GeSi11 (Pmm2), +3% uniaxial strain along [010] by MACE-MPA-0 (machine-learned potential) → softest optical mode frequency at q = 0 (negative if unstable) 91.91 1/cm
CoAl2 (P-3m1) by PBEsol → softest optical mode frequency at q = 0 (negative if unstable) 174.5 1/cm
Al3Se2S (Cm) by PET-OMat-S+D3(BJ) (machine-learned potential) → softest optical mode frequency at q = 0 (negative if unstable) 50.50 1/cm
Cd3HgZnSe5 (Cm) by PBEsol → softest optical mode frequency at q = 0 (negative if unstable) 23.66 1/cm
SiPN3 (Amm2) by LDA → softest optical mode frequency at q = 0 (negative if unstable) -79.98 1/cm
HfSnO4 (Cmmm), +2% (001) biaxial strain by LDA → softest optical mode frequency at q = 0 (negative if unstable) 119.7 1/cm, mean electronic dielectric constant ε∞ 4.600
Bi4Te2Se (R-3m), -0.8% uniaxial strain along [1-100] by PET-OMAD-S+D3(BJ) (machine-learned potential) → softest optical mode frequency at q = 0 (negative if unstable) 35.52 1/cm
Ni2SSe (P-6m2), under 4.5 GPa by PBE → softest optical mode frequency at q = 0 (negative if unstable) 107.4 1/cm